| formula | space group | method | shear modulus [GPa] | Young's modulus [GPa] |
|---|---|---|---|---|
| NiCa₄O₆ | R3̄c, #167 | r2SCAN | 72 | 181 |
| In₃Rh₂Sc₃ | Cmcm, #63 | r2SCAN | 27 | 72 |
| SrTl₂O₄ | Pnma, #62 | r2SCAN | 45 | 119 |
| HfIn₂₄As₇Se₂₄ | P1, #1 | r2SCAN+rVV10 | 15 | 38 |
| Zn2TeS | Cm | r2SCAN | 30 | 77 |
| Ti₂HfGe | Cmcm, #63 | PBEsol | 79 | 198 |
| Cu3Ag2 | P4/nmm | r2SCAN | 33 | 91 |
| Y2ScRu | Pnma | r2SCAN | 31 | 81 |
| Cr₈Mg₃BiF₄₈ | P1, #1 | r2SCAN+U+rVV10 | 14 | 36 |
| Ru11ReO48 | P1 | r2SCAN+rVV10 | 11 | 28 |
| Ba4Nb14O23 | Cmmm | r2SCAN | 98 | 250 |
| PtCa₂Ba | Cmcm, #63 | r2SCAN+rVV10 | 12 | 31 |
| 9R-barium manganite | - | r2SCAN | 69 | 173 |
| manganese bismuth telluride (Bi₂MnTe₄) | R3̄m, #166 | r2SCAN+rVV10 | 19 | 47 |
| GaScN₂ | Pna2₁, #33 | r2SCAN | 60 | 160 |
| MoSc₃O₆ | Ia3̄, #206 | r2SCAN+U | 78 | 205 |